Computed values

Within DD-PBE0 on HSE06 geometries, a vacant aluminum site adjacent to silicon at the aluminum position (Va_Al–Si_Al) in wurtzite AlN (P6₃mc, No. 186) (charge 0, spin 1, about C1 symmetry, nucleus: Al with 4 N at 1.87 to 1.89 Å, 1.89 Å from the atom with the most spin) is found to have a ²⁷Al quadrupolar coupling constant of 3.80 MHz and a net unpaired spin inside the atomic Voronoi polyhedron of 0.004 electrons.